Simulation summary

monoclinic Ba<sub>2</sub>CaPbSe<sub>4</sub> [P2/m, monoclinic] / r2SCAN meta-GGA (remark: doubtful) / m<sub>h</sub>* (harmonic average over directions) 0.618 mₑ
tetragonal Cs<sub>4</sub>Ga<sub>2</sub>H<sub>8</sub>ClF [I4/mmm, tetragonal] / r2SCAN meta-GGA / m<sub>h</sub>* (harmonic average over directions) 1.078 mₑ / excess enthalpy over a mechanical mixture of P4/mmm Cs<sub>2</sub>GaH<sub>4</sub>F and P4/mmm Cs<sub>2</sub>GaH<sub>4</sub>Cl -7.220 meV atom⁻¹
SrAl2Ge2O8 [P-3] / rev-vdW-DF2 (remark: doubtful) / m<sub>h</sub>* (harmonic average over directions) 5.762 mₑ
monoclinic Pb<sub>3</sub>SSe<sub>2</sub> [C2/c, monoclinic] / HSE06 hybrid DFT (remark: doubtful) / m<sub>h</sub>* (harmonic average over directions) 0.142 mₑ
monoclinic Cs<sub>2</sub>KRbTe<sub>4</sub>Se<sub>2</sub> [Cm, monoclinic] / DFT-LDA / m<sub>h</sub>* (harmonic average over directions) 1.654 mₑ
tetragonal hafnium germanate [P-42<sub>1</sub>m, tetragonal] / r2SCAN meta-GGA / m<sub>h</sub>* (harmonic average over directions) 1.997 mₑ
orthorhombic BaSrZn<sub>2</sub>O<sub>4</sub> [Amm2, orthorhombic] / mBJ (remark: doubtful) / m<sub>h</sub>* (harmonic average over directions) 1.998 mₑ
Cs4TlCl5 [I4] / N12 (remark: doubtful) / m<sub>h</sub>* (harmonic average over directions) 2.770 mₑ